Computed values

When the C_O-Zr_Hf complex in m-HfO₂ (charge -1, spin 1/2, on the O site with 4 Hf at a mean 2.20 Å, about C1 symmetry, nucleus: Hf with 6 O at 2.04 to 2.27 Å and 1 C at 2.27 Å, 2.27 Å from the atom with the most spin) is calculated with DD-PBE0 on HSE06 geometries (remark: this charge is never the stable one; the isotropic part lacks core polarization), the A_iso(¹⁷⁷Hf) is 122 MHz and the ¹⁷⁷Hf anisotropic hyperfine parameter b (A∥ = a + 2b) is 16.8 MHz.